Calculated properties

We ran r2SCAN+rVV10 on the reaction HCl(g) → HCl(surface, split or whole) on HCl-adsorbed rutile TiO2(110) (surface density 2.6 HCl nm⁻², no preadsorbed species) (cell area 1.15 nm²) (remark: not checked against measurements; sensitive to the slab's thickness) and found that its average reaction energy from zero to this coverage is -1.39 eV and its mean reaction energy between 1.7 nm⁻² and this coverage is -1.19 eV.
When the reaction 1/2 Cl2(g) → Cl(surface) on Cl-adsorbed InP(110) (θ = 5.4 Cl/nm², initially adsorbate-free surface) (cell area 1.47 nm²) is calculated with r2SCAN+rVV10 (remark: this method missed its lab check on metals; a rebuilt layer, which a real surface needn't reach), the average reaction energy from zero to this coverage is -1.98 eV and the mean reaction energy between 4.1 nm⁻² and this coverage is -1.83 eV.
We ran r2SCAN+rVV10 on the reaction HBr(g) → Br(surface) + 1/2 H2(g) on copper (111) surface, bare before adsorption, with 18.2 × 10¹⁴ Br atoms/cm² adsorbed (cell area 0.66 nm²) (remark: this method missed its lab check; a rebuilt layer, which a real surface needn't reach) and found that its average reaction energy from zero to this coverage is -0.64 eV.
We ran r2SCAN+rVV10 on the reaction OH(surface) + HBr(g) → Br(surface) + H2O(g) on hydroxylated monoclinic HfO2(-111) surface bearing 2.3 terminal OH/nm² and 2.3 bridging OH/nm², after 0.8 OH/nm² were substituted by Br (cell area 1.31 nm²) (remark: not checked against measurements) and found that its average reaction energy from zero to this coverage is -0.67 eV.
We ran HSE06//r2SCAN+rVV10 on the reaction OH(surface) + HCl(g) → Cl(surface) + H2O(g) on α-cristobalite SiO2(101) with 4.9 single silanols per nm², after replacing 0.6 OH per nm² by Cl (1.63 nm² cell) (remark: not checked against measurements) and found that its average reaction energy from zero to this coverage is 0.16 eV.
We ran HSE06//r2SCAN+rVV10 on the reaction O(surface) + 2 HF(g) → 2 F(surface) + H2O(g) on fluorine-modified In2O3(111) (bixbyite, bare starting surface, 1.7 substitutions/nm², each replacing one O with 2 F) (cell area 1.78 nm²) (remark: not checked against measurements) and found that its average reaction energy from zero to this coverage is -1.97 eV and its mean reaction energy between 0.6 nm⁻² and this coverage is -1.93 eV.
When the reaction NH2(surface) + 1/2 F2(g) → F(surface) + 1/2 N2(g) + H2(g) on β-Si3N4(0001) with 6.0 NH2 and 6.0 NH per nm², after replacing 2.0 NH2 per nm² by F (1.50 nm² cell) is calculated with RPBE//r2SCAN+rVV10 (remark: not checked against measurements), the average reaction energy from zero to this coverage is -3.08 eV.
We ran rev-vdW-DF2//r2SCAN+rVV10 on the reaction N(g) → N(surface) on iridium (111) surface, bare before adsorption, with 11.8 × 10¹⁴ N atoms/cm² adsorbed (cell area 0.76 nm²) (remark: r2SCAN+rVV10 missed its lab check) and found that its average reaction energy from zero to this coverage is -4.63 eV.
We ran RPBE//r2SCAN+rVV10 on the reaction OH(surface) + HCl(g) → Cl(surface) + H2O(g) on (0001)-oriented GaN with OH (θ = 0.75) and H2O (θ = 0.25) on separate top Ga atoms, after Cl-for-OH substitution at an areal density of 8.6 × 10¹⁴ cm⁻² (cell area 1.05 nm²) (remark: not checked against measurements; a rebuilt layer, which a real surface needn't reach; the polar slab has an unscreened field; the starting surface has a lower form) and found that its average reaction energy from zero to this coverage is -0.19 eV and its mean reaction energy between 5.7 nm⁻² and this coverage is 0.23 eV.
We ran r2SCAN+rVV10 on the reaction HCl(g) → HCl(surface, split or whole) on OH-bearing a-InGaZnO4 + 3.4 HCl(ads)/nm² in a rearranged geometry (cell area 1.16 nm²) (remark: not checked against measurements; a rebuilt layer, which a real surface needn't reach; one patch of a glass that a learned potential made) and found that its average reaction energy from zero to this coverage is -1.71 eV and its mean reaction energy between 1.7 nm⁻² and this coverage is -1.58 eV.
When the reaction H(surface) + HBr(g) → Br(surface) + H2(g) on Si(111), with one H on each top Si atom, after replacing 0.9 H per nm² by Br (1.15 nm² cell) is calculated with r2SCAN+rVV10 (remark: this method missed its lab check on metals), the average reaction energy from zero to this coverage is -0.96 eV.
We ran HSE06//r2SCAN+rVV10 on the reaction O(surface) + Cl2(g) → 2 Cl(surface) + 1/2 O2(g) on chlorine-modified Y2O3(111) (bixbyite, bare starting surface, 6.2 substitutions/nm², each replacing one O with 2 Cl) (cell area 1.94 nm²) (remark: not checked against measurements; a rebuilt layer, which a real surface needn't reach) and found that its average reaction energy from zero to this coverage is -1.32 eV.
We ran RPBE//r2SCAN+rVV10 on the reaction 1/2 Cl2(g) → Cl(surface) on Cl-adsorbed NiAl(110) (θ = 4.3 Cl/nm², initially adsorbate-free surface) (cell area 0.92 nm²) (remark: r2SCAN+rVV10 missed its lab check) and found that its average reaction energy from zero to this coverage is -1.49 eV and its mean reaction energy between 1.1 nm⁻² and this coverage is -1.51 eV.
We ran r2SCAN+rVV10 on the reaction HCl(g) → HCl(surface, split or whole) on initially bare wurtzite ZnO(10-10), after adsorbing 8.9 HCl per nm² (1.34 nm² cell) (remark: not checked against measurements; a rebuilt layer, which a real surface needn't reach) and found that its average reaction energy from zero to this coverage is -1.75 eV and its mean reaction energy between 6.0 nm⁻² and this coverage is -1.17 eV.
We ran RPBE//r2SCAN+rVV10 on the reaction 1/2 Br2(g) → Br(surface) on aluminum (111) surface, bare before adsorption, with 7.3 × 10¹⁴ Br atoms/cm² adsorbed (cell area 0.83 nm²) (remark: r2SCAN+rVV10 missed its lab check; a rebuilt layer, which a real surface needn't reach) and found that its average reaction energy from zero to this coverage is -1.45 eV and its mean reaction energy between 4.8 nm⁻² and this coverage is -1.47 eV.
We ran r2SCAN+rVV10 on the reaction HCl(g) → HCl(surface, split or whole) on reconstructed clean β-Ga2O3(010) surface after adsorption of 7.3 HCl molecules per nm² (cell area 1.37 nm²) (remark: not checked against measurements; a rebuilt layer, which a real surface needn't reach) and found that its average reaction energy from zero to this coverage is -1.96 eV and its mean reaction energy between 5.1 nm⁻² and this coverage is -1.30 eV.
We ran r2SCAN+rVV10 on the reaction 1/2 Cl2(g) → Cl(surface) on molybdenum (110) surface, bare before adsorption, with 7.2 × 10¹⁴ Cl atoms/cm² adsorbed (cell area 0.84 nm²) (remark: this method missed its lab check) and found that its average reaction energy from zero to this coverage is -3.14 eV and its mean reaction energy between 4.8 nm⁻² and this coverage is -2.88 eV.
When the reaction 1/2 F2(g) → F(surface) on F-adsorbed AlN(10-10) (θ = 2.2 F/nm², initially adsorbate-free surface) (cell area 0.93 nm²) is calculated with RPBE//r2SCAN+rVV10 (remark: not checked against measurements), the average reaction energy from zero to this coverage is -3.53 eV.
When the reaction HF(g) → F(surface) + 1/2 H2(g) on initially bare CoSi2(111), ending in a Si-Co-Si trilayer, after adsorbing 12.8 F per nm² (cell area 1.10 nm²) is calculated with r2SCAN+rVV10 (remark: not checked against measurements; a rebuilt layer, which a real surface needn't reach), the average reaction energy from zero to this coverage is -1.47 eV.
We ran rev-vdW-DF2//r2SCAN+rVV10 on the reaction 1/2 Cl2(g) → Cl(surface) on ruthenium (0001) surface, bare before adsorption, with 7.9 × 10¹⁴ Cl atoms/cm² adsorbed (cell area 0.76 nm²) (remark: r2SCAN+rVV10 missed its lab check) and found that its average reaction energy from zero to this coverage is -2.23 eV and its mean reaction energy between 5.3 nm⁻² and this coverage is -1.54 eV.
We ran rev-vdW-DF2//r2SCAN+rVV10 on the reaction HCl(g) → Cl(surface) + 1/2 H2(g) on Cl-adsorbed TiN(100) (θ = 1.4 Cl/nm², initially adsorbate-free surface) (cell area 0.71 nm²) (remark: not checked against measurements) and found that its average reaction energy from zero to this coverage is -1.65 eV.
We ran RPBE//r2SCAN+rVV10 on the reaction O(surface) + 2 HCl(g) → 2 Cl(surface) + H2O(g) on initially bare MgO(100), after replacing 5.7 O per nm² by 2 Cl each (1.41 nm² cell) (remark: not checked against measurements; a rebuilt layer, which a real surface needn't reach) and found that its average reaction energy from zero to this coverage is -0.62 eV and its mean reaction energy between 2.8 nm⁻² and this coverage is -0.56 eV.
When the reaction H2O(g) → O(surface) + H2(g) on platinum (111) surface, bare before adsorption, with 1.2 × 10¹⁴ O atoms/cm² adsorbed (cell area 0.80 nm²) is calculated with rev-vdW-DF2//r2SCAN+rVV10 (remark: r2SCAN+rVV10 missed its lab check; r2SCAN+rVV10's magnetism here may be an artefact), the average reaction energy from zero to this coverage is 1.12 eV.
When the reaction HF(g) → HF(surface, split or whole) on initially bare α-MoO3(010), after adsorbing 1.5 HF per nm² (1.29 nm² cell) is calculated with rev-vdW-DF2//r2SCAN+rVV10 (remark: not checked against measurements; the slab may be too thin), the average reaction energy from zero to this coverage is -0.29 eV and the mean reaction energy between 0.8 nm⁻² and this coverage is -0.38 eV.
We ran RPA@PBEsol//r2SCAN+rVV10 on the reaction 1/2 H2(g) → H(surface) on H/Ge(100), coverage 3.1 H nm⁻², adsorbed on the clean p(2×2) buckled-dimer reconstruction (cell area 1.28 nm²) (remark: r2SCAN+rVV10 missed its lab check on metals) and found that its average reaction energy from zero to this coverage is -0.52 eV.
We ran RPBE//r2SCAN+rVV10 on the reaction H(g) → H(surface) on tungsten (110) surface, bare before adsorption, with 14.2 × 10¹⁴ H atoms/cm² adsorbed (cell area 0.85 nm²) (remark: r2SCAN+rVV10 missed its lab check) and found that its average reaction energy from zero to this coverage is -2.86 eV.
When the reaction OH(surface) + HCl(g) → Cl(surface) + H2O(g) on hydroxylated α-Al2O3(0001) (15.3 μ-OH nm⁻²) after Cl-for-OH substitution at 10.2 nm⁻² (cell area 1.37 nm²) is calculated with RPA@PBEsol//r2SCAN+rVV10 (remark: not checked against measurements; a rebuilt layer, which a real surface needn't reach), the average reaction energy from zero to this coverage is 0.41 eV.
When the reaction 1/2 O2(g) → O(surface) on MoS2 nanosheet one layer thick, carrying 0.7 O adatoms per square nanometre (cell area 1.40 nm²) is calculated with HSE06//r2SCAN+rVV10 (remark: not checked against measurements), the average reaction energy from zero to this coverage is -0.34 eV.
When the reaction H2O(g) → O(surface) + H2(g) on 4H-SiC(0001), with one H on each top Si atom, after adsorbing 12.2 O per nm² (cell area 0.98 nm²) is calculated with HSE06//r2SCAN+rVV10 (remark: r2SCAN+rVV10 missed its lab check on metals; a rebuilt layer, which a real surface needn't reach; on the hexagonally stacked one of this polytype's two terraces), the average reaction energy from zero to this coverage is -1.66 eV.